At the MACE-MPA-0 (machine-learned potential) level, LaAlNb2O8 (Cm) (remark: doubtful: it relaxed to a cell whose proportions differ from the given one's by over 8%) shows an arithmetic mean of the Voigt and Reuss shear moduli of 28.46 GPa, a Young's modulus (Voigt–Reuss–Hill average) of 79.46 GPa, a Voigt-Reuss-Hill Poisson ratio ν_VRH of 0.396, a polycrystalline longitudinal sound velocity of 6.089 km/s, an isotropic aggregate VS of 2.528 km/s and a Debye temperature derived from elastic moduli of 346.0 K.
According to rev-vdW-DF2, BN (P-6m2) (+3% biaxial strain in the (0001) plane, other dimensions held) has a strain energy per atom of 49.62 meV per atom and a mean in-plane stress σ∥ (positive = tensile) of 28.30 GPa.
According to PBE, alpha-germanium telluride (+2.25% isotropic strain within the (0001) plane) has a strain perpendicular to the (0001) plane of -2.132 %.
At the PBE level, La3Cr2Ga7 (Cmmm) shows a volume of 22.1 Å³/atom.